Computed values

- adsorbate-free GaN(10-10), reaction N2H4(g) → NH2* + NH2* (dissociative adsorption; NH2 goes to the Ga atom and NH2 to the N atom) at two top atoms that surface each other across a trough (bare Ga and bare N), 1.32 nm² simulation cell: r²SCAN+rVV10 ΔE_ZPE of the intrinsic activation barrier (adsorbed state → TS) -0.15 eV, ZPE correction to the apparent activation barrier, measured from the separated reactants -0.07 eV, change in the pre-reaction adsorption energy on including ZPE 0.08 eV, ZPE contribution to the overall reaction energy, from the separated reactants to the product 0.03 eV
- AlOF in amorphous form, ligand transfer F* + HCl → Cl* + HF, which hands Cl to a top Al atom (originally bonded to 4 F and 2 O), in-plane supercell area: 1.39 nm2: r²SCAN+rVV10 (remark: one site of one small amorphous model; the saddle may be that of another motion; the starting site has a lower form) change in zero-point energy from the adsorbed state to the transition state 0.02 eV, zero-point vibrational energy correction to the TS energy, with separated reactants as the zero of energy 0.10 eV